First-principles data

Q: What does HSE06 give for CSe2 in Pa-3 (at 2 GPa)?
A: The calculated lowest direct band-gap energy E_dir is 2.936 eV and the directional harmonic mean hole mass ⟨1/mh*⟩⁻¹ is 0.812 m0.

Q: What does r2SCAN give for ZnLu3N in P4/mmm?
A: The volume per atom is 19.1 Å³/atom.

Q: What does GFN1-xTB (tight binding) give for AlGa3PAs3 in P3m1 (under biaxial strain of +2% in the (10-10) plane, other dimensions fixed)?
A: The ΔE vs. the undeformed cell is 7.642 meV/atom and the average in-plane stress (tensile positive) is 2.609 GPa.

Q: What does GW (G0W0 from HSE06) give for C6H10O6 in C2 (at 6 GPa)?
A: The calculated VBM–CBM gap is 7.85 eV.